Crystal, Functional, Remark, Result
gas-phase reaction GaH2Me → GaH2 + Me, a collision-limit estimate on PBE0-D3(BJ), not checked against measurements, log₁₀ of the upper-bound high-pressure-limit rate coefficient in s⁻¹ at 200 °C -16.1; log₁₀ of the upper-bound high-pressure-limit rate coefficient in s⁻¹ at 300 °C -10.1; log₁₀ of the upper-bound high-pressure-limit rate coefficient in s⁻¹ at 400 °C -6.0
one Hf atom on free-standing graphene with a six-atom hole (one ring) whose 6 rim atoms are replaced by N, r²SCAN+rVV10, "not checked against measurements; the atom falls into the opening, which then holds it; leaving the opening costs more", through-plane migration barrier across the sheet from the landing site 0.00 eV